Simulation summary

[DFT-PBEsol] Ti3Nb2Al2 (space group R-3m), neutral Nb-on-Ti antisite (next to 6 Al, 2 Nb and 6 Ti), 28-atom cell, from the pure elements: defect formation enthalpy ΔH_f = 0.2 eV